formula	case	functional	remark	log10 of the site-normalized net reaction rate in s⁻¹ at 150 °C, with competing channels neglected	log10 of the site-normalized net reaction rate in s⁻¹ at 250 °C, with competing channels neglected	log10 of the site-normalized net reaction rate in s⁻¹ at 350 °C, with competing channels neglected
a-SiO2 (4.1 OH/nm²)	reaction O-H* + HfCp(NMe2)3 → O-Hf(C5H5)(NMe2)2* + HNMe2 (HfCp(NMe2)3 = (cyclopentadienyl)tris(dimethylamido)hafnium) at a full inhibitor layer of (dimethylamino)trimethylsilane (bound by SiMe3(NMe2) + H* → SiC3H9* + C2H7N; 2.8 per nm²), less one molecule per cell,, A = 1.45 nm², P = 10 Pa	transition-state theory on HSE06-D3(BJ)//r2SCAN+rVV10	not checked against measurements; one patch of a glass that a learned potential made; the slab has a lower form; with estimated vibrations	2.6	1.3	0.5